Calculated properties

Formula  Space group  System  Functional  Remark  Result
HfRuNiSi₂  I4̄m2  -  PBE  -  near-Fermi-level density of states (DOS, window half-width ≈ 0.2 eV) 0.449 states/eV per atom
germanium diselenide (GeSe₂)  I4̄2d  +4.5% strain applied along the [001] axis  PBE  -  energy difference ΔE with respect to the unstrained lattice 2.641 meV atom⁻¹; uniaxial stress σ (positive in tension) 0.633 GPa
In3BN4  Cmc21  -  PBE  doubtful: the gap is so narrow that the bands may be inverted  harmonic mean of the directional hole effective masses 1.223 m_e
LaZn  Pm3̄m  -  r2SCAN  without LO-TO splitting  highest optical phonon frequency at Γ 116 cm^-1